TiZrHf₂Sr₄O₁₂ in P4/m, #83 by HSE06 hybrid DFT (remark: doubtful: it includes the strain energy of another functional's geometry) => mixing energy relative to Sr₂HfTiO₆ and Sr₂HfZrO₆ in the P4/mbm structure 4.780 meV per atom